{"compound": "A15 IrMo₃", "system": "(211) facet", "method": "DFT (r2SCAN)", "E_vac − EF [eV]": 4.53}